Simulation summary

1. amorphous InGaZnO4, O atom (bonded to 1 In, 1 Ga and 2 Zn; 3.96 Å from the defect) at interstitial H (charge +1; as a hydroxyl; nearest metals Ga at 2.4 Å, Ga at 2.5 Å, Zn at 2.7 Å, Ga at 3.0 Å and Ga at 3.1 Å): LAK on r2SCAN geometries (remark: such values missed their lab check; a learned potential made the glass) ¹⁷O quadrupole coupling C_Q (eQV_zz/h) 2.98 MHz